formula & space group & system & theory & onset of the high-absorption region (α ≥ 10/μm) [eV] & power reflection coefficient at 589 nm [%] & n at 589 nm & imaginary part of the refractive index at 589 nm & n at 193 nm & imaginary part of the refractive index at 193 nm & measured \\
\hline
krypton & Fm$\bar{3}$m, #225 & - & rev-vdW-DF2 & 7.661 & 3.909 & 1.493 & 0.000 & 1.667 & 0.000 & Kr (solid, Fm-3m): refractive index = 1.346 (at 546.1 nm, solid at the triple point) \\
MgZn5S6 & C222 & -1% uniaxial strain along [001] & r2SCAN meta-GGA & 4.266 & 17.20 & 2.417 & 0.000 & 3.050 & 2.113 & - \\
MgCdSe2 & Amm2 & +1% biaxial strain in the (100) plane & DFT (PBEsol) & 2.766 & 21.68 & 2.723 & 0.213 & 2.345 & 1.972 & - \\
octahydridosilsesquioxane (Si2O3H2) & R-3 & - & GW (G₀W₀@PBEsol) & 9.953 & 4.034 & 1.503 & 0.000 & 1.602 & 0.000 & - \\